Computed values

baddeleyite-type HfO2, vanadium incorporated on the Hf sublattice, charge +2, spin 1/2, about C1 symmetry, nucleus: V with 6 O at 1.73 to 2.25 Å, part of the defect, 2.85 Å from the atom with the most spin by HSE06 (remark: transition-metal guests' couplings missed their lab check; a lower, rearranged state exists) -> principal ⁵¹V hyperfine value (smallest in size) -2.09 MHz, principal ⁵¹V hyperfine value (middle in size) -4.02 MHz, principal ⁵¹V hyperfine value (largest in size) -5.33 MHz, core-polarization part of the isotropic ⁵¹V hyperfine coupling 5.13 MHz